r2SCAN+rVV10 gives half-Heusler TiIrSb an E_form of -0.92 eV per atom.
r2SCAN predicts that LiAgHgSnS4 [I-4, No. 82] has an E_form of -0.59 eV per atom.
r2SCAN predicts that SrMg2Si2 [I4/mmm] has an E_form of -0.38 eV per atom.
r2SCAN+rVV10 predicts that Mg3CrN4 [I-42m, No. 121] has an E_form of -0.88 eV per atom.